Calculated properties

gaseous OsH⁺, quintet, cation of: osmium monohydride
functional: ωB97X-D3(BJ)
zero-point energy: 0.140 eV
harm. freq.: 2259 cm^-1